Calculated properties

DFT (r2SCAN) run on Cl solute at the Σ5(210)[001] STGB in fcc Rh, most favorable interstitial site, 1 solute per 0.81 nm² of boundary (remark: this method missed its lab check) finished: ΔE_seg (bulk Rh substitutional reference, negative = exothermic segregation) = -0.99 eV